DFT results

compound, symmetry, method, result
Sc5RhPt4, No. 123, DFT-r2SCAN, avg. Bader charge (Sc) 1.66 e; avg. Bader charge (Rh) -1.56 e; avg. Bader charge (Pt) -1.69 e
Ag2PbZrCl8, P-1, r²SCAN+rVV10, computed smallest direct gap 2.25 eV; computed band gap in the presence of spin-orbit coupling 2.15 eV
BaZn2(SeO3)2Cl2, No. 166, DFT-r2SCAN, Cl 3p electron count per atom (filled states) 5.7; mean energy of the filled chlorine 3p states measured from the valence band edge -1.74 eV; O 2p electron count per atom (filled states) 5.0; mean energy of the filled oxygen 2p states measured from the valence band edge -2.74 eV
Ti9Zn2Al, No. 123, DFT-r2SCAN, elastic stiffness C11 166 GPa; elastic stiffness C12 73.7 GPa; elastic stiffness C13 81.8 GPa; elastic stiffness C33 172 GPa; elastic stiffness C44 80.2 GPa; elastic stiffness C66 72.0 GPa